r2SCAN ΔSCF on r2SCAN+rVV10 geometries gives a surface W atom (bonded to H and 10 W, and to C of the adsorbate; 0.1 Å above the adsorbate-free surface's top heavy atom; one of 4 alike) beside intact adsorbed RuCp2 on pristine W(110) (at a coverage of 0.88/nm²) (remark: its lab check passed, but had no case like this; partly dissociated, with a bond stretched by over 18%) a core-level W 4f7/2 binding energy (from the Fermi level, calibrated to one measured line) of 31.28 eV, a core-level W 4f7/2 binding-energy shift (relative to the substrate's own line) of -0.11 eV, an initial-state part of the W 4f7/2 shift (relative to the substrate's own line) of -0.01 eV and a final-state (screening) part of the W 4f7/2 shift (relative to the substrate's own line) of -0.10 eV.

PBEsol ΔSCF on r2SCAN+rVV10 geometries predicts that a W atom (in F5W; bonded to 5 F, and to Si of the surface) of reacted WF6 (split into F5W (on Si) and F (on Si)) on bare NiSi(010), in the setting Pnma, whose b is the shortest axis (coverage 0.89 per nm²) (remark: its lab check passed, but had no case like this; the thin slab distorts; the surface is metastable, as it has a lower form; its calibration, in a metal, may not carry over; other products may be lower; less sure for a transition metal in a compound) has a core-level W 4f7/2 binding energy (from the Fermi level, calibrated to one measured line) of 33.64 eV.

r2SCAN ΔSCF gives a W atom (bonded to 1 O at 2.10 Å, 8 W at 2.52 to 3.20 Å and 1 Hf at 2.92 Å; 0.3 Å into the electrode from the electrode's outer plane) in a stack of amorphous HfO2 between W(110) electrodes with 6.2 more O per nm² (remark: atoms' shifts narrowly missed their lab check; one small model of the interface; the stack has a lower, rebuilt form) a core-level W 4f7/2 binding energy (from the Fermi level, calibrated to one measured line) of 30.77 eV and a core-level W 4f binding-energy shift (relative to the mean line inside the electrode) of -0.31 eV.

LAK ΔSCF on r2SCAN geometries gives a W atom (bonded to 2 O at 2.00 to 2.29 Å and 7 W at 2.65 to 3.10 Å; in the electrode's outer plane that the polarization points towards) in a stack of orthorhombic Hf0.5Zr0.5O2 capacitor with W(001) electrodes and 6.0 excess oxygen atoms per nm² (remark: atoms' shifts narrowly missed their lab check; one small model of the interface; the stack has a lower, rebuilt form) a core-level W 4f7/2 binding energy (from the Fermi level, calibrated to one measured line) of 31.15 eV and a core-level W 4f binding-energy shift (relative to the mean line inside the electrode) of 0.11 eV.

r2SCAN ΔSCF on r2SCAN+rVV10 geometries gives a W atom (in C5O5W; bonded to 5 C, and to 2 Mo of the surface) of the adsorbed product of the step W(CO)6 → W(CO)5* + CO* on pristine Mo(110) (at a coverage of 0.89/nm²) (remark: its lab check passed, but had no case like this; its calibration, in a metal, may not carry over; the product may have lower forms; less sure for a transition metal in a compound) a core-level W 4f7/2 binding energy (from the Fermi level, calibrated to one measured line) of 31.19 eV.

HSE06 ΔSCF on r2SCAN+rVV10 geometries predicts that a W atom (bonded to 6 F, and to O of the surface) of intact adsorbed WF6 on OH-terminated amorphous InGaZnO4 (6.9 OH nm⁻²) (at a coverage of 0.86/nm²) (remark: its lab check passed, but had no case like this; one small patch, and a learned potential made the glass; the surface is metastable, as it has a lower form; its calibration, in a metal, may not carry over; a bond of the surface opens; less sure, as electrons probably drifted into a level that the hole pulls down; functionals disagree widely; less sure for a transition metal in a compound) has a core-level W 4f7/2 binding energy (from the vacuum level of the adsorbate-free surface, calibrated to one measured line) of 42.55 eV.